We ran PBEsol on the band of the O-H stretch of OH bonded to Ru and Si (one mode per cell) at the reacting site before the step O-Ru(EtCp)* + N2H4 → O-Ru(NHNH2)* + EtCpH (earlier: Ru(EtCp)(dmpd) binds at O-H and loses dmpd as Hdmpd; dmpd = 2,4-dimethylpentadienyl) on α-cristobalite SiO$_{2}$(101) with a single-silanol density of 4.9 nm⁻² (cell covering 1.6 square nanometres) (remark: not checked against measurements; another conformer than in r2SCAN+rVV10; rough, from few k-points) and found that its in-plane infrared intensity I$_{x}$ + I$_{y}$ per cell is 500 km/mol.